Computed values

r2SCAN+rVV10 run on berndtite (tin(IV) sulfide) (P-3m1) finished: lowest Γ-point phonon frequency excluding acoustic modes (imaginary reported as negative) = 210.7 cm-1
HSE06 run on ruthenium diphosphide (RuP2) (Pnnm), keeping the RuAs2 lattice finished: computed energy band gap = 1.11 eV; vs experiment: unstrained RuP2 (Pnnm): optical gap 1.0 eV (298 K, approximate, sintered sample, diffuse reflectance)
revPBE run on PbCdSe2 (R-3m) finished: elastic stiffness constant C13 = 35.04 GPa, elastic stiffness constant C33 = 73.10 GPa, elastic stiffness constant C44 = 23.65 GPa, Voigt-Reuss-Hill Poisson ratio ν_VRH = 0.308, longitudinal sound velocity vl (polycrystalline) = 3.285 km s⁻¹, transverse wave speed cT in a polycrystalline solid = 1.729 km s⁻¹
PBE+D3(BJ) run on TiSnS2Se2 (P3m1), -3% isotropic strain within the (0001) plane finished: mean atomic volume = 21.1 Å^3/atom